Si$_2$ adsorbed on the Mo(110) surface by rev-vdW-DF2 → shortest bond from adsorbate Si to surface Mo 2.48 Å, Si-Si bond length within the adsorbate 2.44 Å
amorphous InGaZnO$_4$ with a low mass density of 4.75 g cm⁻³, O atom (neighbours Ga at 1.80 Å (which has 4 O), Ga at 1.92 Å (4 O), In at 2.24 Å (4 O); 1.96 Å from the defect) at an O vacancy (charge +1; the missing O was bonded to 1 In and 2 Ga; nearest metals In at 1.7 Å, Ga at 1.8 Å, Ga at 2.3 Å, Ga at 3.2 Å and Ga at 3.6 Å) by HSE06 on r2SCAN geometries (remark: a learned potential made the glass; this form is never the stable one in HSE06) → net s spin on the atom (in its PAW sphere) 0.006 electrons, net p spin on the atom (in its PAW sphere) 0.041 electrons
methylated amorphous SiO$_2$ as a model for SiOCH, with 2.8 Si–CH$_3$ nm⁻² and 1.4 OH nm⁻², reaction O-H* + Ru(tmm)(CO)3 → O-Ru(CO)3(tmm·H)* (Ru(tmm)(CO)3 = tricarbonyl(trimethylenemethane)ruthenium) at a full inhibitor layer of butyltrihydroxysilane (bound by Si(nBu)(OH)3 → SiC4H11O3* + H*; 2.8 per nm²), 1.45 nm² cell, gas at 10 Pa by transition-state theory on optB88-vdW//r2SCAN+rVV10 (remark: not checked against measurements; from a constrained structure, not a true saddle; one patch of a glass that a learned potential made; the slab may have a lower form; the true top may be higher; with estimated vibrations) → log10 of the rate constant of the reaction from the adsorbed state in s⁻¹ (250 °C) -7.9
ion-pair dissociation of gaseous NiS into Ni⁺ and S⁻ by electron impact by CCSD(T)//ωB97X-D3(BJ) (remark: not checked against measurements; some of this molecule's thresholds have a large triples correction) → thermochemical threshold energy at 0 K 9.04 eV
reaction Ru(dmbd)* + O* → Ru(CH3C(CH)C(CH2)CH3)* + OH* on Ru(0001), dmbd: 2,3-dimethylbutadiene by rev-vdW-DF2 → C-H distance in the transition state (breaking bond) 1.53 Å, H-O distance in the transition state (forming bond) 1.14 Å, magnitude of the transition state's imaginary frequency (rigid slab) 896 cm-1, net Bader charge on the adsorbate in the transition state -0.52 e, zero-point correction to the forward barrier -0.16 eV
non-crystalline In-Zn oxide of metal composition In:Zn = 5:1, In atom (with a share of the trapped electrons; neighbours O at 2.05, 2.24, 2.27 and 2.31 Å; nearest metal In at 3.12 Å; 1.84 Å from the defect) at an O vacancy (charge 0; the missing O was bonded to 3 In and 1 Zn; nearest metals In at 1.8 Å, Zn at 2.4 Å, In at 2.6 Å, In at 2.7 Å and In at 3.0 Å) by HSE06 ΔSCF on r2SCAN geometries (remark: not checked against measurements; a learned potential made the glass; it may ionize in a larger cell) → core-level In 3d binding-energy shift (relative to its element's mean in the defect-free film) -0.61 eV
gas-phase dissociative electron attachment e⁻ + GaF3(PMe3) → GaF2(PMe3)⁻ (as loosely held pieces) + F by B2GP-PLYP-D3(BJ)//ωB97X-D3(BJ) (remark: not checked against measurements) → thermochemical threshold energy at 0 K 3.71 eV
O-deficient site (V_O) with added F close to the a-Al$_2$O$_3$/a-InGaZnO$_4$ interface, 0.2 Å into the amorphous InGaZnO4 from interface 1 by DFT (r2SCAN) (remark: one site in one model; shallow levels aren't counted) → stable charge across the gap of amorphous InGaZnO4 1 e
one H atom captured in an O vacancy in a-InGaZnO_x (In:Ga:Zn = 2:1:3) by hybrid DFT (HSE06) (remark: a learned potential made the glass; not checked against measurements; the RPA puts such levels lower in energy; leaves out sites that trap nothing; some of its traps are shallow in r2SCAN, and may ionise in a larger cell) → standard deviation over sites of the transition level (+1/-1) 0.27 eV, standard deviation over sites of the transition level (+1/-1, after any downhill hop at each charge) 0.31 eV
NHNH adsorbed on the W(110) surface by RPBE//rev-vdW-DF2 (remark: the same calculation in rev-vdW-DF2 missed its lab check on binding energies) → harmonic free energy of adsorption at 10 Pa (200 °C) -1.63 eV, harmonic free energy of adsorption at 10 Pa (300 °C) -1.36 eV, harmonic free energy of adsorption at 10 Pa (400 °C) -1.10 eV
bixbyite In$_2$O$_3$, N-N pair ($\mathrm{N_{O}}$–$\mathrm{N_{O}}$), charge +1, spin 1/2, about C2 symmetry, nucleus: O with 4 In at 2.13 to 2.24 Å, 2.77 Å from the atom with the most spin, mean of 2 alike by hybrid DFT (HSE06) → isotropic ¹⁷O hyperfine coupling a -15.2 MHz, axial ¹⁷O hyperfine coupling b (A∥ = a + 2b) -4.35 MHz, quadrupole coupling eQVzz/h of ¹⁷O 1.78 MHz, field-gradient asymmetry η 0.20, net spin on the atom (in its Voronoi cell) 0.025 electrons, net s spin on the atom (in its PAW sphere) 0.002 electrons
wurtzite GaN alloyed with Mg and Ti at 8.33% and 8.33% of the cation sites, respectively, (0001) film at 0% biaxial strain, one quasi-random Ga40Mg4Ti4N48 cell by DFT-PBEsol (remark: the same calculation in r2SCAN+rVV10 missed its lab check) → optical permittivity perpendicular to c 6.11, optical permittivity along c 6.40